First-principles data

* SnS2 (Pnnm): PBEsol volume 24.4 Å³/atom
* B4TaY (P6/mmm): LDA density of states within about 0.2 eV of the Fermi level 0.143 states/eV per atom
* Ba2CaS3 (Immm): PBEsol (remark: doubtful) mean electron mass 0.42 m_e
* NiPdV4 (Cmmm), (001) plane strained biaxially by -1.5%: r²SCAN longest distance from V to its first shell of neighbours 2.821 Å, strain normal to the (001) plane 2.456 %
* CsCl-type LiPd, (111) plane strained biaxially by +3%: LDA density of states within about 0.2 eV of the Fermi level 0.347 states/eV per atom, mean Fermi velocity 7.714 10⁵ m/s, energy relative to the unstrained cell 11.53 meV/atom, mean in-plane stress, positive in tension 5.160 GPa
* Hg4Br3Cl3I2 (Fmm2): LDA computed band gap 0.69 eV
* C54-Si2Ti: r²SCAN density of states within about 0.2 eV of the Fermi level 0.344 states/eV per atom
* S5SeW3 (P3m1): r2SCAN+D3(BJ)-ATM volume 18.6 Å³/atom